Q: What does r2SCAN with semicore states give for a Ga atom (bonded to 5 O at 1.89 to 1.94 Å) in amorphous Ga-Zn oxide (Ga:Zn = 5:1) (defect-free, quenched sample 2) (remark: such values missed their lab check; a learned potential made the glass)?
A: The quadrupole interaction constant C_Q of the ⁷¹Ga nucleus is 15.9 MHz.

Q: What does DFT-PBEsol give for the band of the bend of OH bonded to Si (the 3rd highest in wavenumber of 3 such; one mode per cell) at the reacting site after the step O-H* + Mo(NtBu)2(NMe2)2 → O-Mo(NtBu)2(NMe2)* + HNMe2 on α-cristobalite SiO$_2$(101) with a single-silanol density of 4.9 nm⁻² (1.6 nm² supercell) (remark: such values missed their lab check in r2SCAN+rVV10; the product may have lower forms; less sure, as it couples to atoms that were held)?
A: The wave number (harmonic) is 891 cm^-1.

Task: estimate the B2GP-PLYP-D3(BJ)//ωB97X-D3(BJ) result for the gas-phase dissociative electron attachment e⁻ + WCl3(NH2) → WCl3⁻ + NH2 (remark: not checked against measurements).
Answer: 0 K thermochemical threshold energy 1.93 eV

Q: What does detailed balance with unit sticking on r2SCAN+rVV10//rev-vdW-DF2 give for TaBr$_4$ adsorbed on the Si-terminated TaSi$_2$(10-12) surface (remark: the same calculation in rev-vdW-DF2 missed its lab check on binding energies)?
A: The log10 k$_{des}$(200 °C) in s⁻¹ is -13.5, the log10 k$_{des}$(300 °C) in s⁻¹ is -8.0 and the log10 k$_{des}$(400 °C) in s⁻¹ is -4.1.

Q: What does DFT (r2SCAN) give for Cl substituting for Co at the coincidence interface of Si-terminated CoSi2(111) with Ta-terminated WC-type TaN(0001) (solute coverage 1 atom per 0.86 nm², 7:12 coincidence cell, 10.9° rotation, TaN strained -2.2% and -2.2%) (remark: this method missed its lab check; an idealized interface, with no sites tried inside the TaN; the conductor would break within itself first)?
A: The Rice-Wang embrittlement energy per solute atom, signed negative for embrittlers and positive for cohesion enhancers, solute ending up on the TaN fracture surface is -4.79 eV and the segregation-induced change in W$_{sep}$ per unit area (solute staying on the TaN fracture surface) is -0.90 J m⁻².

Q: What does CCSD(T)//PBE0-D3(BJ) give for the gas-phase reaction BiH2(vinyl) → BiH3 + C2H2 (remark: not checked against measurements)?
A: The heat of reaction at 298 K (ΔH, negative if exothermic) is 140.6 kJ/mol.

Task: estimate the BEEF-vdW on rescaled rev-vdW-DF2 geometries result for the W_Rh substitutional defect 0.8 Å beneath the Si-terminated MnP-type RhSi(011) surface (axis convention b < a < c) (remark: the same calculation in rev-vdW-DF2 missed its lab check on pure metals).
Answer: substitution energy of W for Rh relative to bulk W and bulk Rh 2.88 eV and impurity segregation energy, E(this site) − E(same site type 3.3 Å deep) 0.51 eV

Q: What does HSE06 on r2SCAN geometries give for a Ga atom (bonded to 4 O; 3.90 Å from the defect) (the higher in coupling of 2 such) at an O vacancy holding one H (charge -1; as H on metal; the missing O was bonded to 3 Ga; nearest metals Ga at 1.5 Å, Ga at 1.6 Å, Ga at 2.1 Å, Ga at 2.7 Å and Ga at 3.4 Å) in non-crystalline In–Ga–Zn oxide with [In]:[Ga]:[Zn] = 1:4:1 (remark: such values missed their lab check; a learned potential made the glass; metals trap two of the electrons, and in HSE06 such forms are almost never as stable as charge +1)?
A: The quadrupole interaction constant C_Q of the ⁷¹Ga nucleus is 23.6 MHz.